Computed values

SrMg$_5$Ni$_2$ (Immm) / r²SCAN / C$_{abs}$/V of a small sphere in water (400–700 nm): 18 μm²/μm³ / C$_{abs}$/V of a small sphere in water (700–1350 nm): 5.0 μm²/μm³
Rh$_3$Sb$_2$As$_2$ (P2$_1$/c) / r²SCAN / C$_{abs}$/V of a small sphere in water (400–700 nm): 12 μm²/μm³ / C$_{abs}$/V of a small sphere in water (700–1350 nm): 4.5 μm²/μm³
CaMn$_2$Si$_2$ (I4/mmm) / r²SCAN / C$_{abs}$/V of a small sphere in water (400–700 nm): 14 μm²/μm³ / C$_{abs}$/V of a small sphere in water (700–1350 nm): 3.2 μm²/μm³
SrGaF$_6$ (R-3m) / r²SCAN / C$_{abs}$/V of a small sphere in water (400–700 nm): 1.8 μm²/μm³ / C$_{abs}$/V of a small sphere in water (700–1350 nm): 19 μm²/μm³
Fe$_3$Sn (Pmmn) / r²SCAN / C$_{abs}$/V of a small sphere in water (400–700 nm): 17 μm²/μm³ / C$_{abs}$/V of a small sphere in water (700–1350 nm): 6.2 μm²/μm³
Zr2Ni3CuAl2 (P3m1) / r²SCAN / C$_{abs}$/V of a small sphere in water (400–700 nm): 11 μm²/μm³ / C$_{abs}$/V of a small sphere in water (700–1350 nm): 7.3 μm²/μm³
PtZnGa (P4/nmm) / r²SCAN / C$_{abs}$/V of a small sphere in water (400–700 nm): 26 μm²/μm³ / C$_{abs}$/V of a small sphere in water (700–1350 nm): 2.2 μm²/μm³
TiPtCu (I4mm) / r²SCAN / C$_{abs}$/V of a small sphere in water (400–700 nm): 7.8 μm²/μm³ / C$_{abs}$/V of a small sphere in water (700–1350 nm): 4.0 μm²/μm³
Ti$_2$Nb$_6$Rh (C2/m) / r²SCAN / C$_{abs}$/V of a small sphere in water (400–700 nm): 12 μm²/μm³ / C$_{abs}$/V of a small sphere in water (700–1350 nm): 3.2 μm²/μm³
V4Mo2Cr3 (P-3m1) / r²SCAN / C$_{abs}$/V of a small sphere in water (400–700 nm): 8.8 μm²/μm³ / C$_{abs}$/V of a small sphere in water (700–1350 nm): 3.5 μm²/μm³
Ba$_3$Mg$_2$Zn$_4$ (C2/m) / r²SCAN / C$_{abs}$/V of a small sphere in water (400–700 nm): 28 μm²/μm³ / C$_{abs}$/V of a small sphere in water (700–1350 nm): 5.6 μm²/μm³
Sr$_2$CuAu$_4$Zn$_3$ (P-4m2) / r²SCAN / C$_{abs}$/V of a small sphere in water (400–700 nm): 24 μm²/μm³ / C$_{abs}$/V of a small sphere in water (700–1350 nm): 4.2 μm²/μm³
NbNi$_4$Al$_3$ (R-3m) / r²SCAN / C$_{abs}$/V of a small sphere in water (400–700 nm): 14 μm²/μm³ / C$_{abs}$/V of a small sphere in water (700–1350 nm): 5.5 μm²/μm³
La$_2$Pt$_3$Ge$_4$Si (P-4m2) / r²SCAN / C$_{abs}$/V of a small sphere in water (400–700 nm): 15 μm²/μm³ / C$_{abs}$/V of a small sphere in water (700–1350 nm): 4.9 μm²/μm³
CoNi (Pnma) / r²SCAN / C$_{abs}$/V of a small sphere in water (400–700 nm): 11 μm²/μm³ / C$_{abs}$/V of a small sphere in water (700–1350 nm): 3.3 μm²/μm³
La4BiSe2S (Imma) / r2SCAN+rVV10 / C$_{abs}$/V of a small sphere in water (400–700 nm): 15 μm²/μm³ / C$_{abs}$/V of a small sphere in water (700–1350 nm): 20 μm²/μm³